Simulation summary

When B$_{2}$NP [Pmn2$_{1}$, orthorhombic] is calculated with DFT-LDA, the G$_{VRH}$ is 212.7 GPa, the VRH-averaged elastic modulus E is 491.6 GPa, the VRH Poisson's ratio is 0.155, the empirically predicted hardness H$_{V}$ is 32.12 GPa and the isotropic aggregate V$_{P}$ is 12.59 km/s.
We ran GGA-PBEsol on InGaS$_{2}$ [R3m, rhombohedral] (remark: doubtful: it relaxed to a cell whose proportions differ from the given one's by over 8%) and found that its G$_{VRH}$ is 28.48 GPa, its VRH-averaged elastic modulus E is 73.51 GPa, its elastic stiffness constant C$_{11}$ is 102.8 GPa, its elastic stiffness constant C$_{12}$ is 44.71 GPa, its elastic stiffness constant C$_{13}$ is 35.82 GPa and its elastic stiffness constant C$_{33}$ is 90.50 GPa.
When AgRhMg$_{6}$ [I4/mmm, tetragonal] is calculated with PET-OMat-S (machine-learned potential), the G$_{VRH}$ is 26.05 GPa, the VRH-averaged elastic modulus E is 66.84 GPa, the elastic stiffness constant C$_{11}$ is 98.90 GPa, the elastic stiffness constant C$_{12}$ is 19.87 GPa, the elastic stiffness constant C$_{13}$ is 44.21 GPa and the elastic stiffness constant C$_{33}$ is 54.79 GPa.
We ran PET-OMat-S (machine-learned potential) on OsMn$_{2}$Si [Pmmm, orthorhombic] and found that its G$_{VRH}$ is 134.6 GPa, its VRH-averaged elastic modulus E is 321.6 GPa, its VRH Poisson's ratio is 0.194, its isotropic aggregate V$_{P}$ is 5.670 km/s, its aggregate shear-wave velocity V$_{S}$ is 3.493 km/s and its Debye characteristic temperature from elastic data is 496.4 K.
When Ni$_{2}$LaAlAs$_{2}$ [P$\bar{3}$m1, trigonal] is calculated with SevenNet-0 (machine-learned potential) (remark: doubtful: the cell is unstable against strain in DFT), the G$_{VRH}$ is 19.49 GPa, the VRH-averaged elastic modulus E is 54.87 GPa, the elastic stiffness constant C$_{11}$ is 151.5 GPa, the elastic stiffness constant C$_{12}$ is 78.82 GPa, the elastic stiffness constant C$_{13}$ is 74.38 GPa and the elastic stiffness constant C$_{33}$ is 132.0 GPa.
When Zn$_{3}$Pd$_{2}$NiSc$_{6}$ [Cmmm, orthorhombic] is calculated with MACE-MPA-0 (machine-learned potential), the G$_{VRH}$ is 39.61 GPa, the VRH-averaged elastic modulus E is 101.4 GPa, the frequency of the highest optical mode at Γ in the computed cell is 195.8 cm^-1, the energy relative to the composition-weighted average of Sc$_{2}$PdZn and Sc$_{2}$NiZn in their P4/mmm forms is 4.200 meV per atom, the VRH Poisson's ratio is 0.280 and the isotropic aggregate V$_{P}$ is 4.789 km/s.
We ran MACE-MPA-0 (machine-learned potential) on TaLu$_{2}$LiO$_{6}$ [P2$_{1}$/c, monoclinic] and found that its G$_{VRH}$ is 61.13 GPa, its VRH-averaged elastic modulus E is 151.9 GPa, its VRH Poisson's ratio is 0.242, its isotropic aggregate V$_{P}$ is 4.534 km/s, its aggregate shear-wave velocity V$_{S}$ is 2.644 km/s and its Debye characteristic temperature from elastic data is 381.0 K.
We ran MACE-MPA-0 (machine-learned potential) on SnAu$_{2}$GeAs$_{2}$ [P1, triclinic] and found that its G$_{VRH}$ is 15.28 GPa, its VRH-averaged elastic modulus E is 41.18 GPa, its VRH Poisson's ratio is 0.347, its isotropic aggregate V$_{P}$ is 2.821 km/s, its aggregate shear-wave velocity V$_{S}$ is 1.364 km/s and its Debye characteristic temperature from elastic data is 156.6 K.